DFT results

Q: What does r2SCAN+D3(BJ) give for ZrHfI$_4$Cl$_2$ (space group C2) (superlattice, 1/1 stacking)?
A: The average distance from Zr to its 8 nearest neighbors is 2.880 angstrom and the average distance from Hf to its 8 nearest neighbors is 2.853 angstrom.

Q: What does r2SCAN give for ZrHfTeSe (space group Pm) (superlattice, 2/2 stacking)?
A: The average distance from Zr to its 8 nearest neighbors is 2.962 angstrom and the average distance from Hf to its 8 nearest neighbors is 2.936 angstrom.